Computed values

formula & symmetry & method & calculated least direct gap [eV] & calculated band gap with spin-orbit coupling [eV] \\
\hline
Ag2MgGeO4 & Pc & HSE06 hybrid DFT & 2.31 & 2.11 \\